Simulation summary

hydroxylated (101) surface of α-cristobalite SiO₂, 4.9 OH nm⁻², all single silanols, reaction O-Mo(NtBu)2(NMe2)* + H2S → O-Mo(NtBu)2(SH)* + HNMe2 (co-reactant's ligand exchange; following O-H* + Mo(NtBu)2(NMe2)2 → O-Mo(NtBu)2(NMe2)* + HNMe2; the grafted Mo is bonded to one O of the surface), A = 1.63 nm² per surface cell by transition-state theory on r²SCAN+rVV10 (remark: this method missed its lab check on barriers; the products lie above the transition state) → log10 of the reaction rate per free site in s⁻¹ from the gas at 1 Torr and 100 °C 3.4, log10 of the reaction rate per free site in s⁻¹ from the gas at 1 Torr and 200 °C 3.1, log10 of the reaction rate per free site in s⁻¹ from the gas at 1 Torr and 300 °C 2.9, log10 of the reaction rate per free site in s⁻¹ from the gas at 1 Torr and 400 °C 2.8, base-10 logarithm of the rate constant (s⁻¹) at 100 °C, with an intermediate as the initial state 4.1, base-10 logarithm of the rate constant (s⁻¹) at 200 °C, with an intermediate as the initial state 5.7
H-covered Si(001)-2×1, strained by +3.0% in its plane, reaction Si2H6(g) + H* → SiH3* + SiH4(g) (exchange with a surface group; the molecule's Si atom gives one of its own H atoms to the leaving group, and takes the surface's) at a surface Si atom, 2.51 nm² cell by transition-state theory on rev-vdW-DF2//r²SCAN+rVV10 (remark: not checked against measurements) → log10 of the reaction rate per free site in s⁻¹ from the gas at 1 Torr and 400 °C -8.1, log10 of the reaction rate per free site in s⁻¹ from the gas at 1 Torr and 600 °C -5.5, log10 of the reaction rate per free site in s⁻¹ from the gas at 1 Torr and 800 °C -3.9, log10 of the reaction rate per free site in s⁻¹ from the gas at 1 Torr and 1000 °C -2.7, log10 of the rate constant in s⁻¹ from the adsorbed state at 400 °C -0.1, log10 of the rate constant in s⁻¹ from the adsorbed state at 600 °C 2.9